Computed values

Within a mean-field microkinetic model on r2SCAN+rVV10//rev-vdW-DF2 (worse than guessing on published processes), thermal ALD cycle [RuCl2(CO)3]2/purge/O2/purge/H2/purge for Ru growth on Ru(0001) (doses: 10 Pa for 2 s then 100 Pa for 10 s then 100 Pa for 10 s, with 5 s purges) (remark: this model missed its lab check; the model has no sink for the precursor's carbon, so any that stays limits growth; no sign that the precursor is stable; near this end, the outcome rests on a by-product's vapour pressure, which is very unsure) is found to have a highest temperature of the ALD window (scanned from 50 to 400 °C) of 375 °C.
thermal atomic layer deposition of Rh on Rh(211) from Rh(CH2CHCH2)3 and N2H4, with Rh(CH2CHCH2)3 dosed first (doses: 10 Pa for 2 s then 100 Pa for 10 s, with 5 s purges) was studied in a mean-field microkinetic model on RPBE//rev-vdW-DF2 (worse than guessing on published processes) (remark: this model missed its lab check; every site acts as a step edge in the model; the precursor already loosens a ligand as it lands; the model has no sink for the precursor's carbon, so any that stays limits growth; no sign that the precursor is stable), where its highest temperature of the ALD window (scanned from 50 to 400 °C) equals 400 °C.